Computed values

wurtzite AlN in P63mc, Ru on Al's site, charge +2, spin 1/2, about Cs symmetry
functional: HSE06
spin population summed over all Al atoms: 0.06 electrons
spin population summed over all N atoms: 0.26 electrons
spin population summed over all Ru atoms: 0.69 electrons

theta-aluminium oxide, substitutional N on the O site complexed with substitutional Mg on the Al site, spin-1/2 center with net charge +1 and roughly C1 symmetry, on the oxygen site surrounded by 3 Al at 1.83 Å on average and the aluminum site surrounded by 6 O at 1.93 Å on average
functional: HSE06
spin population summed over all Al atoms: 0.01 electrons
spin population summed over all Mg atoms: 0.01 electrons
spin population summed over all N atoms: 0.72 electrons
spin population summed over all O atoms: 0.27 electrons